First-principles data

Q: What does DFT (r2SCAN) give for VMoN$_{2}$ (space group P$\bar{6}$m2, No. 187)?
A: The density of states N(E) averaged over approximately E$_{F}$ ± 0.2 eV is 0.520 states/eV per atom.